Mo(321) surface under thermal ALD of Mo with MoO₂I₂, O₂ and H₂ supplied in turn, doses: 10 Pa for 2 s then 100 Pa for 10 s then 100 Pa for 10 s, with 5 s purges
functional: a mean-field microkinetic model on rev-vdW-DF2 (worse than guessing on published processes)
remark: this model missed its lab check; every site acts as a step edge in the model; saturation is unsure, as dense layers rebuild the surface; no growth of Mo, with solid MoO2 favoured; that may be false, as this functional puts deposition too far uphill; the precursor alone deposits more if its residues can form a compound
net Mo gain per ALD cycle at a substrate temperature of 300 °C: 0.00 atoms/nm²